First-principles data

formula	symmetry	system	theory	remark	atomic volume [Å3/atom]
Hf$_{2}$Zr$_{2}$MnFe$_{3}$	P4/mmm	SL with (m, n) = (4, 4)	HISS	doubtful: the cell isn't fully relaxed	18.6
Ti2ON	P-62m	1 + 1 superlattice	DFT (r2SCAN)	-	10.4